First-principles data

| crystal | symmetry | case | method | surface oxygen vacancy formation energy [eV] |
|---|---|---|---|---|
| CaV4O9 | P4/n, tetragonal | - | r2SCAN+U | 5.02 |
| CaTe3O8 | C2/c | - | r²SCAN | 1.34 |
| trirutile Cr2WO6 | - | - | r2SCAN+U | 2.43 |
| Fe2WO6 | Pbcn | - | r2SCAN+U | 2.59 |
| HfSnO4 | P2/c, monoclinic | element: O, face: (1 1 1) | r²SCAN | 2.83 |
| MgMnSi2O6 | C2/c, monoclinic | - | r2SCAN+U | 5.46 |
| MnVO3 | P-1, triclinic | element: O, face: (1 0 -1) | r2SCAN+U | 3.85 |
| Na4Ni5O10 | P-1, triclinic | - | r2SCAN+U | 1.92 |